Computed values

With HSE06, we obtain for neutral V_Y in Al4NiSi2Y2 (I4/mmm, No. 139) (36 atoms per supercell) an average DOS within approximately ±0.4 eV of the Fermi level of 0.262 states/eV per atom.
Calculations on Be2Mg4Te3Se2S (Cm) with PBEsol yield a hole conductivity effective mass (directional harmonic mean) of 0.448 mₑ and an alloy formation enthalpy from the Cm parent compounds BeMg2Te2Se and BeMg2SeS2 of -6.105 meV per atom.
Calculations on La2Se3 (R-3c, No. 167) with HSE06 yield a cell length a of 7.620 Å, a cell length c of 19.94 Å, a crystallographic density Dx of 5.114 g/cm3, a ⟨dNN⟩ of 2.980 Å and a shortest interatomic distance d_min of 2.980 Å. As measured, La2Se3 (cubic, I-43d) has a density of 6.15 g/cm³.
Calculations on neutral V_Ti in RuSiTi (Pnma, No. 62) (relative to the pure elements, supercell of 24 atoms) with PET-OMat-S (machine-learned potential) yield a defect formation energy of 3.8 eV.
Calculations on AgCsO (I4/mmm, No. 139) with MACE-MPA-0 (machine-learned potential) yield a c44 of 2.11 GPa, a ν_VRH of 0.386, a longitudinal wave speed cL in a polycrystal of 2.386 km/s, a polycrystalline shear wave velocity of 1.029 km/s and a Debye characteristic temperature from elastic data of 113.8 K.
With r2SCAN+SOC, we obtain for the (111) surface of CuSn2 (Fm-3m) (18.5 Å film) a work function of 4.3 eV.
Calculations on Bi_Ti (site 1 of 2) in hexagonal BaO3Ti (substitution level 1/6) with PBEsol yield a total spin moment ms of the cell of 0.959 Bohr magnetons and a max. atomic spin moment ms of 0.147 Bohr magnetons.
With LDA, we obtain for ordered Cd0.25Zn0.75S (Pmn21, No. 31) an atomic volume of 20 Å³/atom.
With mBEEF, we obtain for the (11-20) surface plane of SeZn (R3m, No. 160) (9.9-Å-thick slab) a CBM depth below vacuum of 3.7 eV. As measured, SeZn (F-43m) has an electron affinity of 4.09 eV (approximate value).
Calculations on P_Se in rocksalt SeSn (Fm-3m, No. 225) (substitution level 1/16) with HSE06 (remark: doubtful: it includes the strain energy of another functional's geometry) yield a substitution energy E_sub of 1.2 eV.
Calculations on Pd2S2Y7 (Imm2, No. 44) with HSE06 (remark: doubtful: it includes the strain energy of another functional's geometry) yield a heat of formation of -1.1 eV atom⁻¹.
Calculations on neutral V_Pd in InPdPtY (P63mc, No. 186) (relative to the pure elements, supercell of 32 atoms) with HSE06 (remark: doubtful: it includes the strain energy of another functional's geometry) yield a defect formation energy of 1.8 eV.
With PBEsol, we obtain for the (311) surface plane of cuprite Cu2O (3.8-Å-thick slab) a computed energy gap of 0.5 eV. In experiments on bulk Cu2O (Pn-3m), the band gap is 2.1 eV (direct).
With r²SCAN, we obtain for the (100) surface plane of La2S2ScTe2 (I4/mmm, No. 139) (4.8-Å-thick slab) a ⟨dNN⟩ of 2.766 Å, a height difference between the highest and lowest nuclei in the film of 3.496 Å and a shortest interatomic distance d_min of 2.433 Å.
Calculations on C4MoTa3 (Pm-3m, No. 221) with PET-MAD-S 1.6 (machine-learned potential) yield a heat of formation of -0.5 eV atom⁻¹.
Calculations on P substituting for S in Ca2BiS (R-3m) (1 in 7) with r²SCAN yield a cell length a of 4.076 Å, a cell length c of 23.46 Å, an average distance from the dopant site to its 6 nearest neighbors of 2.804 Å and a change in average atomic volume of 1.750 %.
Calculations on a neutral P-on-Sb antisite (next to 4 Ga) in Ga3AlP2Sb2 (Pm) (32-atom cell) with HSE06 yield a computed maximum bandgap in the neighbourhood of the Fermi energy of 0.685 eV and a computed gap between the highest occupied and lowest unoccupied levels of 0.685 eV.
With PBEsol, we obtain for the (100) surface plane of ordered Hf0.7Zr0.3 (Immm, No. 71) (9.6-Å-thick slab) an average DOS within approximately ±0.2 eV of the Fermi level of 1.196 states/eV per atom.
Calculations on the (100) surface plane of ordered In0.8Al0.2N (I-4m2, No. 119) (6.9-Å-thick slab) with PBEsol+D3(BJ) (remark: doubtful: it includes the strain energy of another functional's geometry) yield a surface energy γ of 1.9 J/m^2.
Calculations on BaS4Se2Ta2 (Cm, No. 8) with DD-RSH-CAM yield a computed energy gap of 1.8 eV.
With LDA, we obtain for AlHfNZr2 (Cmcm, No. 63) (remark: doubtful: it includes the strain energy of another functional's geometry) an alloy formation enthalpy from the Cmcm parent compounds Hf3AlN and Zr3AlN of 2.224 meV per atom.
Calculations on ordered MgS0.25Se0.75 (Pmn21, No. 31) with HISS yield a computed maximum bandgap in the neighbourhood of the Fermi energy of 4.307 eV and a computed gap between the highest occupied and lowest unoccupied levels of 4.307 eV.
Calculations on C3HfN3Ti5 (P4mm, No. 99) with PBEsol yield an average DOS within approximately ±0.4 eV of the Fermi level of 0.316 states/eV per atom.
With optB86b-vdW, we obtain for Ge6S2SeSn4Te7 (Pm, No. 6) a median energy of optical excitations of 1.671 eV and an alloy formation enthalpy from the R3m parent compounds Sn2Ge3SSe4 and Sn2Ge3STe4 of 6.670 meV per atom.